AgGeAsO5 (C2/c, monoclinic), neutral missing oxygen atom (site 2 of 3), simulation box of 32 atoms by RS-DDH -> theoretical width of the largest electronic gap close to EF 3.358 eV, theoretical HOMO-LUMO gap 3.358 eV
SrPbO2 (P4/mmm, tetragonal) by HSE06 hybrid DFT -> theoretical Eg 0.81 eV
RbNa5As2 (P3m1) by r2SCAN meta-GGA -> strong-absorption edge at α = 10 × 10⁴ cm⁻¹ 1.801 eV, R(589 nm) 29.65 %, index of refraction at 589 nm 3.173, index of refraction at 193 nm 0.757, Im(ñ) at 193 nm 1.382
Mg5La2Sc (100) surface (I4/mmm, tetragonal), thickness t = 7.5 Å by DFT (PBEsol) (remark: doubtful: the cell's symmetry or starting geometry may have kept it from a lower structure) -> near-Fermi-level density of states (DOS, window half-width ≈ 0.2 eV) 1.276 states/eV per atom
A15 Cr3Ir, iridium-site tin, x_Sn = 12.5% by MS2 -> near-Fermi-level density of states (DOS, window half-width ≈ 0.4 eV) 1.202 states/eV per atom
Ta2WMn (P4/mmm, tetragonal) by HSE06 hybrid DFT (remark: doubtful: it includes the strain energy of another functional's geometry) -> formation energy per atom 0.21 eV per atom
CeNi2Si2 (I4/mmm, tetragonal), neutral missing cerium atom, simulation box of 25 atoms by r2SCAN meta-GGA -> average outward relaxation of the first-neighbor shell around the defect -0.001 Å, largest displacement of a host atom 0.043 Å
HgZn2S2Se (11-20) surface (P3m1, trigonal), thickness t = 6.0 Å by r2SCAN+SOC (remark: doubtful: it includes the strain energy of another functional's geometry) -> surface energy γ 0.39 J/m2
BeZn4Se3Te2 (100) surface (Imm2, orthorhombic), thickness t = 4.0 Å by DFT-LDA -> EA 3.64 eV
Ba2HgAsSb (P2_1/m, monoclinic) by HSE06 hybrid DFT -> cell volume per atom 37.2 Å³ per atom
MgLaCu2, (10-10) thin film, t ≈ 8 Å, outermost Cu atoms replaced with Co by DFT (PBEsol) -> magnetic moment per atom 0.21 μB per atom
NbFe4B2, (100) thin film, ca. 8 Å thick, in the ordered crystal's own setting, outermost Fe sites occupied by Co by DFT (PBEsol) -> near-Fermi-level density of states (DOS, window half-width ≈ 0.2 eV) 1.074 states/eV per atom, electron spin polarization in an energy window around EF -3.30 %, largest on-site spin moment 0.869 μ_B
Mo2STe3 (C2/m, monoclinic), ultrathin sheet, 4 layers thick by HISS+SOC -> EA 3.73 eV
Rb2TcF6 (P-3m1), neutral F vacancy, 27-atom cell by r2SCAN meta-GGA -> average outward relaxation of the first-neighbor shell around the defect -0.039 Å, largest displacement of a host atom 0.322 Å
Sc4BiTeS2 (Pmmm) by OFR2 -> near-Fermi-level density of states (DOS, window half-width ≈ 0.4 eV) 0.637 states/eV per atom
UVMoO6 (Cm, monoclinic) by DFT (PBEsol) -> crystallographic density Dx 7.164 g/cm^3, ⟨dNN⟩ 1.966 Å, lattice constant a 10.11 Å, b 3.746 Å, c lattice constant 6.855 Å, conventional-cell β 120.8 degrees
Co11Pb4Si (Pm-3m, cubic) by DFT (PBEsol) -> theoretical Eg 0.00 eV
MoWO6 (P1) by DFT (PBEsol) (remark: doubtful) -> directional harmonic mean hole mass ⟨1/mh*⟩⁻¹ 1.791 mₑ
NaAlSi (100) surface (P4/nmm, tetragonal), thickness t = 12.3 Å by DFT (PBEsol) -> near-Fermi-level density of states (DOS, window half-width ≈ 0.2 eV) 0.108 states/eV per atom
Pb2SnSeTe2 (P3m1, trigonal) by optB86b-vdW (remark: doubtful: it includes the strain energy of another functional's geometry) -> formation energy per atom -0.42 eV per atom
Y2Ti2Ga2B (C2/m, monoclinic) by r2SCAN+rVV10 -> near-Fermi-level density of states (DOS, window half-width ≈ 0.4 eV) 0.802 states/eV per atom
Mg5Ag4Zn (P4/mmm, tetragonal) by r2SCAN meta-GGA -> lattice constant a 3.336 Å, c lattice constant 16.09 Å
Sc7CoCl12 (R-3, rhombohedral), scandium-site calcium (next to 5 Cl and 1 Co), substituted fraction x = 1/14 by HSE06 hybrid DFT -> substitution energy E_sub -0.07 eV
Ga2Al2NP3 (11-20) surface (R3m, rhombohedral), thickness t = 9.2 Å by r2SCAN+D3(BJ) -> ionization potential (IP) 5.51 eV